Relaxed structures from a DFT study of Al on Si's site at the C core of the 30° Shockley partial in SiC (F-43m)

They can include metastable forms and reference structures, such as a clean host or a free molecule. Learned potentials proposed many of the starting structures, and made any amorphous part.

The defect in the dipole's cell (AlC288Si287, charge -1), relaxed in r2SCAN:
576
Lattice="16.4965 -15.1155 0.7512 15.6266 15.1155 -0.6638 0 0 12.3218" pbc="T T T"
C 9.607 7.231 -0.273
Si 20.34 5.347 -0.167
C 20.322 7.225 -0.172
Si 11.402 7.851 -0.188
Si 22.092 7.861 -0.228
C 11.423 9.749 -0.168
C 16.855 2.197 -0.054
Si 13.274 2.822 -0.092
Si 18.617 2.831 -0.079
C 13.225 4.71 -0.142
C 18.573 4.714 -0.124
Si 15.002 5.336 -0.121
C 14.987 7.223 -0.132
Si 16.766 7.85 -0.128
C 16.771 9.735 -0.104
Si 13.219 10.369 -0.107
Si 18.548 10.362 -0.123
C 18.567 12.244 -0.072
Si 11.666 0.299 0.042
Si 16.935 0.311 0.032
C 13.268 12.262 -0.037
Si 15.067 12.898 -0.018
C 9.979 -0.379 0.113
Si 9.991 -2.255 0.228
Si 20.632 -2.187 0.179
C 22.517 -5.326 0.314
C 24.321 -2.757 0.333
Si 8.253 -4.814 0.367
Si 24.314 -4.68 0.387
C 8.273 -2.996 0.362
C 6.463 -5.393 0.453
Si 4.704 -2.233 0.547
Si 26.149 -2.173 0.652
C 4.726 -0.346 0.653
Si 3.045 0.321 0.74
C 31.681 -0.322 0.843
Si 29.928 0.317 0.896
C 3.214 2.212 0.899
C 26.303 -0.284 0.954
Si 5.043 2.815 0.975
Si 26.523 2.894 1.136
C 5.096 4.718 1.052
C 26.545 4.765 1.168
Si 6.912 5.328 1.201
Si 8.706 7.875 1.241
C 7.363 -0.498 1.261
C 8.819 2.12 1.255
C 24.751 2.348 1.256
C 10.525 4.702 1.328
Si 22.994 5.389 1.286
C 22.983 7.255 1.295
Si 10.549 2.8 1.376
Si 21.271 2.846 1.401
C 15.904 4.71 1.427
C 21.236 4.729 1.365
Si 12.307 5.33 1.382
Si 17.676 5.339 1.416
C 12.305 7.226 1.365
C 17.658 7.223 1.407
Si 14.091 7.85 1.405
Si 19.432 7.851 1.379
C 14.106 9.742 1.432
C 19.43 9.73 1.399
Si 15.892 10.369 1.447
C 23.087 -0.308 1.49
C 14.183 2.194 1.474
C 19.516 2.206 1.466
Si 15.95 2.825 1.474
C 15.933 12.259 1.509
Si 17.721 12.895 1.496
C 12.527 -0.327 1.621
C 17.846 -0.318 1.584
Si 9 0.285 1.561
Si 14.278 0.31 1.584
Si 19.6 0.321 1.551
Si 24.727 0.529 1.591
C 14.398 -12.903 1.691
Si 16.183 -12.273 1.669
C 16.229 -10.382 1.729
Si 18.019 -9.756 1.74
Si 16.22 -4.719 1.738
C 16.173 -2.834 1.689
Si 12.608 -2.209 1.707
Si 17.942 -2.203 1.684
Si 12.691 -9.737 1.779
C 12.691 -7.857 1.797
C 18.031 -7.863 1.764
Si 14.466 -7.232 1.765
Si 19.821 -7.239 1.799
C 14.447 -5.348 1.753
C 19.811 -5.345 1.78
Si 10.888 -4.734 1.817
Si 21.598 -4.71 1.828
C 10.856 -2.857 1.782
C 21.556 -2.819 1.763
Si 7.358 -2.295 1.841
Si 23.334 -2.157 1.785
C 23.41 -7.868 1.909
Si 9.136 -7.246 1.896
C 9.125 -5.38 1.909
C 25.22 -5.324 1.963
Si 5.576 -4.761 2.008
C 5.588 -2.894 2.037
Si 27.026 -4.725 2.112
Si 5.777 0.287 2.11
C 27.066 -2.831 2.187
Si 28.884 -2.216 2.262
C 2.187 -0.327 2.276
Si 0.442 0.315 2.326
C 29.029 -0.321 2.415
Si 27.296 0.325 2.504
C 5.89 2.129 2.479
C 27.377 2.226 2.645
Si 25.661 5.386 2.731
Al 7.806 2.736 2.805
Si 23.89 2.948 2.825
C 7.812 4.753 2.759
C 23.876 4.8 2.815
Si 9.59 5.328 2.837
C 9.617 7.244 2.807
C 22.163 2.226 2.941
C 13.22 4.706 2.939
Si 20.342 5.35 2.913
C 14.987 7.223 2.948
C 20.324 7.23 2.908
Si 11.403 7.859 2.891
Si 22.094 7.869 2.851
C 11.424 9.757 2.913
Si 22.224 0.334 3.041
C 11.484 2.182 2.969
C 16.858 2.198 3.025
Si 13.259 2.817 2.992
Si 18.618 2.832 3
C 18.574 4.716 2.956
Si 14.999 5.334 2.959
Si 16.768 7.851 2.952
C 16.777 9.739 2.976
Si 13.217 10.373 2.974
Si 18.558 10.367 2.957
C 13.26 12.265 3.046
C 18.599 12.256 3.008
C 15.192 -0.321 3.129
C 20.486 -0.308 3.119
Si 11.58 0.304 3.134
Si 16.944 0.312 3.11
Si 15.058 12.898 3.064
C 17.053 -12.904 3.199
Si 18.853 -12.278 3.209
C 13.512 -2.841 3.246
C 18.854 -2.831 3.249
Si 15.271 -2.205 3.217
C 9.793 -0.346 3.216
Si 13.528 -12.266 3.251
C 13.566 -10.376 3.303
C 18.903 -10.384 3.281
Si 20.706 -9.766 3.334
Si 15.347 -9.75 3.279
C 15.354 -7.861 3.301
Si 11.803 -7.235 3.349
Si 17.137 -7.235 3.301
C 11.786 -5.359 3.341
C 17.121 -5.347 3.287
Si 13.552 -4.723 3.294
Si 18.902 -4.719 3.304
Si 9.943 -2.214 3.313
Si 20.629 -2.193 3.264
C 10.032 -7.866 3.409
C 20.721 -7.863 3.353
Si 22.518 -7.235 3.43
C 22.52 -5.323 3.397
C 24.331 -2.746 3.41
C 6.456 -5.375 3.534
Si 8.218 -4.732 3.453
Si 24.318 -4.675 3.466
C 8.179 -2.818 3.453
Si 4.768 -2.243 3.625
Si 26.179 -2.185 3.73
C 4.941 -0.358 3.718
Si 3.147 0.304 3.808
C 31.654 -0.323 3.93
C 26.42 -0.316 4.047
Si 29.907 0.318 3.987
Si 24.774 0.528 3.956
C 3.242 2.198 3.993
Si 5.065 2.8 4.025
C 5.103 4.708 4.126
Si 26.537 2.902 4.221
C 24.781 2.342 4.342
C 26.55 4.771 4.25
Si 6.912 5.329 4.251
Si 8.707 7.875 4.318
C 10.517 4.691 4.409
C 21.234 4.73 4.445
Si 22.992 5.392 4.373
C 12.303 7.223 4.444
C 22.982 7.257 4.375
C 8.81 2.091 4.494
C 19.512 2.206 4.546
Si 10.551 2.784 4.485
Si 21.267 2.848 4.484
C 15.905 4.71 4.507
Si 12.303 5.325 4.46
Si 17.677 5.339 4.496
C 17.658 7.222 4.488
Si 14.09 7.848 4.485
Si 19.431 7.849 4.46
C 14.106 9.74 4.511
C 19.428 9.727 4.483
Si 15.893 10.368 4.526
C 23.197 -0.271 4.596
Si 14.282 0.309 4.646
Si 19.588 0.321 4.641
C 14.185 2.194 4.552
Si 15.951 2.824 4.553
C 15.935 12.258 4.583
Si 17.723 12.896 4.568
C 12.534 -0.329 4.67
C 17.838 -0.318 4.668
C 14.391 -12.902 4.773
Si 16.178 -12.271 4.752
C 16.227 -10.38 4.811
Si 18.018 -9.753 4.821
C 18.031 -7.861 4.844
Si 14.466 -7.231 4.847
C 14.446 -5.347 4.836
Si 16.22 -4.719 4.82
C 10.856 -2.86 4.837
C 16.172 -2.834 4.772
C 21.573 -2.806 4.844
Si 12.608 -2.211 4.774
Si 17.939 -2.203 4.767
Si 8.947 0.264 4.839
Si 12.694 -9.734 4.86
C 12.692 -7.855 4.879
Si 19.823 -7.236 4.88
C 19.815 -5.34 4.861
Si 10.889 -4.736 4.883
Si 21.604 -4.702 4.91
Si 23.363 -2.139 4.873
C 23.41 -7.868 5.005
Si 9.136 -7.248 4.957
C 9.126 -5.384 4.955
C 25.219 -5.324 5.045
Si 5.574 -4.768 5.101
Si 7.339 -2.294 5.104
Si 27.024 -4.726 5.197
C 5.579 -2.905 5.151
C 27.061 -2.832 5.282
C 2.199 -0.325 5.322
Si 28.877 -2.21 5.351
Si 0.449 0.315 5.383
Si 5.726 0.292 5.363
C 29.005 -0.315 5.519
Si 27.25 0.337 5.604
C 5.959 2.177 5.593
C 7.344 -0.493 5.685
C 27.376 2.23 5.732
C 7.809 4.671 5.845
Si 25.656 5.389 5.811
Si 7.818 2.748 5.876
Si 23.895 2.907 5.893
C 23.88 4.779 5.89
Si 9.603 5.317 5.917
C 9.607 7.23 5.887
Si 22.092 7.86 5.933
C 22.16 2.227 6.016
C 13.225 4.71 6.019
C 18.573 4.714 6.037
Si 15.002 5.336 6.039
Si 20.34 5.347 5.994
C 14.987 7.224 6.029
C 20.322 7.225 5.988
Si 11.402 7.851 5.97
Si 16.766 7.85 6.033
C 11.423 9.748 5.992
Si 18.549 10.362 6.038
Si 22.257 0.345 6.103
C 11.518 2.184 6.058
C 16.855 2.197 6.107
Si 13.277 2.823 6.076
Si 18.617 2.831 6.081
C 16.772 9.736 6.057
Si 13.219 10.369 6.053
C 18.57 12.246 6.09
C 13.268 12.261 6.124
Si 15.067 12.897 6.143
C 15.176 -0.32 6.212
C 20.502 -0.302 6.183
Si 11.67 0.299 6.208
Si 16.935 0.311 6.192
C 17.055 -12.905 6.277
Si 13.527 -12.266 6.336
Si 18.855 -12.277 6.286
C 13.502 -2.837 6.328
C 18.857 -2.829 6.328
Si 15.265 -2.204 6.298
Si 20.632 -2.186 6.34
C 9.983 -0.376 6.29
C 13.567 -10.377 6.384
C 18.905 -10.384 6.357
Si 20.708 -9.771 6.408
Si 15.347 -9.75 6.361
C 15.355 -7.862 6.382
C 20.721 -7.868 6.433
Si 11.798 -7.231 6.43
Si 17.137 -7.235 6.381
C 11.777 -5.352 6.423
C 17.122 -5.346 6.368
Si 13.547 -4.72 6.375
Si 18.904 -4.718 6.384
Si 9.992 -2.254 6.396
C 10.023 -7.854 6.49
Si 22.515 -7.236 6.512
C 22.517 -5.325 6.481
Si 8.254 -4.815 6.528
Si 24.314 -4.68 6.548
C 8.275 -2.997 6.524
C 24.321 -2.757 6.495
C 6.464 -5.394 6.614
Si 4.709 -2.232 6.708
Si 26.149 -2.173 6.813
C 4.737 -0.338 6.818
Si 3.05 0.319 6.903
C 31.681 -0.322 7.005
C 26.302 -0.284 7.115
Si 29.928 0.317 7.057
C 3.236 2.21 7.072
Si 5.064 2.819 7.126
C 5.098 4.713 7.215
Si 26.522 2.894 7.297
C 26.544 4.765 7.329
Si 6.907 5.315 7.346
C 7.37 -0.504 7.423
C 24.75 2.348 7.417
Si 22.994 5.388 7.447
Si 8.707 7.87 7.4
C 8.789 2.143 7.499
Si 10.568 2.805 7.55
C 10.526 4.7 7.49
C 21.236 4.729 7.525
Si 12.312 5.331 7.542
C 12.304 7.225 7.526
C 22.984 7.255 7.456
Si 19.433 7.851 7.54
C 14.188 2.194 7.638
C 19.517 2.206 7.626
Si 15.954 2.825 7.636
Si 21.271 2.847 7.562
C 15.905 4.71 7.588
Si 17.677 5.34 7.577
C 17.658 7.223 7.568
Si 14.091 7.85 7.566
C 14.106 9.741 7.593
C 19.431 9.73 7.56
Si 15.892 10.369 7.608
C 17.846 -0.317 7.745
C 23.087 -0.308 7.651
Si 9.004 0.269 7.739
Si 14.282 0.309 7.747
Si 19.6 0.321 7.712
C 15.933 12.259 7.67
Si 17.721 12.895 7.657
Si 16.183 -12.273 7.832
C 16.174 -2.834 7.849
Si 17.942 -2.202 7.845
C 12.531 -0.328 7.785
Si 24.727 0.529 7.752
C 14.398 -12.902 7.853
C 16.229 -10.382 7.891
Si 18.019 -9.755 7.901
Si 12.69 -9.737 7.939
C 18.031 -7.863 7.925
Si 14.465 -7.232 7.925
C 14.446 -5.348 7.913
C 19.81 -5.345 7.942
Si 16.22 -4.719 7.899
C 10.858 -2.858 7.946
C 21.555 -2.819 7.926
Si 12.61 -2.211 7.87
Si 23.333 -2.157 7.946
C 12.691 -7.858 7.957
Si 19.82 -7.24 7.96
Si 10.889 -4.736 7.979
Si 21.597 -4.709 7.991
Si 7.361 -2.302 8.003
C 23.414 -7.884 8.079
Si 9.136 -7.247 8.057
C 9.125 -5.381 8.071
C 25.219 -5.33 8.125
Si 5.577 -4.763 8.169
C 5.59 -2.893 8.198
Si 27.025 -4.728 8.272
C 27.065 -2.833 8.348
Si 5.799 0.276 8.275
Si 28.883 -2.217 8.423
C 2.189 -0.326 8.436
Si 0.442 0.315 8.487
C 29.028 -0.322 8.575
Si 27.296 0.324 8.665
C 5.987 2.154 8.662
C 27.376 2.225 8.806
C 7.812 4.665 8.928
Si 25.661 5.386 8.892
Si 7.821 2.741 8.95
Si 23.89 2.948 8.986
C 23.876 4.8 8.976
Si 9.605 5.316 9.002
C 9.607 7.228 8.969
Si 22.095 7.868 9.012
C 11.488 2.182 9.133
C 22.163 2.226 9.102
C 13.221 4.706 9.1
C 18.575 4.716 9.117
Si 15.001 5.334 9.12
Si 20.343 5.35 9.074
C 14.987 7.223 9.109
C 20.324 7.23 9.068
Si 11.402 7.852 9.052
Si 16.768 7.851 9.113
C 16.777 9.74 9.137
C 11.42 9.751 9.074
Si 13.215 10.37 9.135
Si 18.559 10.367 9.118
Si 22.223 0.334 9.202
C 16.861 2.198 9.187
Si 13.267 2.817 9.155
Si 18.62 2.832 9.161
C 13.259 12.263 9.207
C 18.6 12.258 9.168
Si 15.057 12.897 9.224
C 15.195 -0.322 9.291
C 20.486 -0.307 9.28
Si 11.586 0.301 9.298
Si 16.946 0.312 9.272
C 17.057 -12.904 9.36
Si 13.526 -12.266 9.412
Si 18.858 -12.276 9.37
C 18.904 -10.383 9.442
Si 15.346 -9.749 9.44
C 17.12 -5.346 9.448
C 13.514 -2.843 9.408
C 18.854 -2.831 9.41
Si 15.272 -2.206 9.378
Si 20.628 -2.192 9.426
C 9.794 -0.346 9.383
C 13.566 -10.376 9.463
Si 20.705 -9.765 9.497
C 15.354 -7.861 9.462
C 20.72 -7.865 9.514
Si 11.803 -7.237 9.51
Si 17.136 -7.234 9.461
C 11.788 -5.362 9.502
Si 13.553 -4.724 9.455
Si 18.901 -4.719 9.464
Si 9.946 -2.22 9.478
C 10.032 -7.867 9.571
Si 22.517 -7.241 9.592
C 22.52 -5.328 9.558
Si 8.219 -4.734 9.615
Si 24.317 -4.678 9.627
C 8.181 -2.82 9.615
C 24.33 -2.748 9.571
C 6.456 -5.375 9.695
Si 4.769 -2.241 9.785
Si 26.179 -2.186 9.891
C 4.946 -0.35 9.874
Si 3.147 0.304 9.967
C 31.652 -0.323 10.089
Si 29.905 0.318 10.147
Si 24.774 0.527 10.117
C 3.257 2.198 10.145
C 26.419 -0.317 10.208
Si 5.076 2.808 10.209
C 5.103 4.709 10.289
Si 26.536 2.902 10.382
C 26.55 4.77 10.411
Si 6.908 5.314 10.432
C 24.78 2.342 10.503
Si 22.992 5.392 10.534
C 22.982 7.257 10.536
Si 8.707 7.871 10.482
C 8.747 2.128 10.573
Si 10.551 2.791 10.637
Si 21.267 2.848 10.645
C 10.518 4.691 10.573
C 21.234 4.73 10.606
Si 12.308 5.326 10.624
C 12.302 7.221 10.606
C 17.658 7.222 10.649
Si 14.09 7.848 10.646
Si 19.432 7.849 10.621
C 19.428 9.727 10.644
C 14.19 2.194 10.712
C 19.513 2.206 10.707
Si 15.955 2.824 10.713
C 15.905 4.71 10.668
Si 17.677 5.339 10.657
C 14.106 9.739 10.671
Si 15.892 10.368 10.687
C 15.934 12.258 10.743
Si 17.722 12.896 10.728
C 12.536 -0.331 10.83
C 17.838 -0.318 10.83
C 23.196 -0.271 10.757
Si 14.284 0.308 10.807
Si 19.589 0.321 10.802
C 14.39 -12.902 10.932
Si 16.176 -12.27 10.91
C 16.172 -2.835 10.933
Si 12.61 -2.214 10.935
Si 17.94 -2.202 10.928
C 16.227 -10.38 10.97
Si 18.016 -9.751 10.982
Si 12.694 -9.735 11.021
C 12.692 -7.856 11.041
C 18.03 -7.859 11.004
Si 14.466 -7.231 11.008
Si 19.821 -7.235 11.041
C 14.447 -5.348 10.997
C 19.814 -5.34 11.021
Si 10.89 -4.74 11.044
Si 16.22 -4.719 10.981
C 10.859 -2.865 10.996
C 21.572 -2.806 11.003
Si 23.363 -2.139 11.033
Si 8.93 0.266 10.992
Si 9.136 -7.249 11.119
C 9.126 -5.385 11.116
Si 21.603 -4.702 11.069
C 23.415 -7.885 11.158
C 25.218 -5.329 11.205
Si 5.574 -4.767 11.262
C 5.577 -2.903 11.31
Si 7.337 -2.293 11.266
Si 27.023 -4.728 11.358
C 27.06 -2.834 11.442
Si 28.877 -2.211 11.512
C 2.196 -0.325 11.479
Si 0.448 0.316 11.542
Si 5.719 0.293 11.531
C 29.005 -0.315 11.679
C 7.339 -0.49 11.844
Si 27.25 0.336 11.765
C 5.952 2.177 11.762
C 27.376 2.23 11.892
C 7.806 4.673 12.011
Si 25.656 5.388 11.972
Si 7.812 2.748 12.052
Si 23.895 2.907 12.055
C 23.88 4.779 12.051
Si 9.601 5.318 12.087
C 11.513 2.184 12.203
C 22.16 2.227 12.177
C 20.503 -0.302 12.344
Si 22.257 0.345 12.264
C 17.053 -12.904 12.43
Si 18.851 -12.275 12.442
C 15.176 -0.32 12.373
Si 13.526 -12.267 12.496
C 13.567 -10.377 12.545
C 18.904 -10.382 12.515
Si 15.347 -9.75 12.522
C 15.355 -7.862 12.543
Si 17.137 -7.235 12.542
C 17.122 -5.346 12.529
Si 13.547 -4.721 12.536
Si 18.904 -4.718 12.544
C 13.502 -2.838 12.489
C 18.857 -2.829 12.488
Si 15.265 -2.205 12.459
Si 20.706 -9.768 12.576
C 20.72 -7.865 12.591
Si 11.798 -7.232 12.591
C 11.778 -5.353 12.584
C 10.023 -7.854 12.651
Si 22.516 -7.236 12.67
